First-principles data

Task: estimate the MACE-MPA-0 (machine-learned potential) result for Ta₃WC₄ (space group P1̄) (ordered C2/m structure with 42% unlike-atom pairs).
Answer: energy relative to the C2/m order with 46% unlike pairs 2.230 meV/atom